First-principles data

[r2SCAN] S₄Sc₂Y [C2/m]: formation energy per atom = -2.3 eV/atom
[r2SCAN] Nb21S8 [I4/m], (100) surface: WF = 3.8 eV
[r2SCAN+U] HfLu₇O₃₂W₈ [P1] (remark: the magnetic order is undecided): maximum atomic magnetic moment μ_max = 0.84 μ_B, saturation magnetisation μ_0M_s = 0.19 T
[r2SCAN] B₂OsSc [Pnma]: elongation of the equilibrium crystal shape = 1.03, flatness of the Wulff construction = 1.16, area fraction of the dominant facet family in the Wulff shape = 21 %, weighted surface energy γ̄ (Wulff shape) = 2.515 J m-2, formation energy of a 5 nm nanoparticle = -0.516 eV/atom, equilibrium morphology sphericity = 0.96
[r2SCAN, against HSE06's band edges] Be₂P₄SiSn [I4̄], Al interstitial (Alᵢ): deepest defect transition level, from the nearer of the VBM and CBM = 0.69 eV
[r2SCAN+rVV10] Se₅V [P1̄] (remark: the magnetic order is undecided): net magnetic moment μ = 0.0 μB/atom
[r2SCAN] NiZnAl4 [I41/amd], wavelength: 633, thickness: 10: b* = -22, C*ab = 23, α_sol (flat surface) = 33 %, visible light transmission (VLT) at 10 nm film thickness = 34 %, energy width of the hyperbolic regime = 0.00 eV, variation of reflectance R with polarisation at 633 nm = 1 points
[r2SCAN+U] CdFe₂MgO₂₄P₆Ti₂ [R3]: net magnetic moment μ = 0.0 μB/atom
[RPA, on RPBE's structures] MgPd₆Sb [P4/mmm], (101) slab: RPA adsorption energy of H = -0.59 eV, adsorption energy of CO in the random phase approximation = -1.43 eV, E_ads(H) − E_ads(CO) (RPA) = 0.84 eV
[r2SCAN] Ag16Hg8NiSi7O32 [P1]: net magnetic moment μ = 0.0 μB/atom
[r2SCAN] alpha-Ga, (100) slab: surface energy = 0.6 J m-2 [observed: Ga (Cmce): mean surface energy 0.767 J/m² (283 to 293 K)]
[r2SCAN+U] distorted infinite-layer CaFeO₂: maximum atomic magnetic moment μ_max = 3.35 μ_B, saturation magnetisation μ_0M_s = 0.00 T, energetic preference for ferromagnetism over the lowest-lying alternative ordering = -92 meV per magnetic atom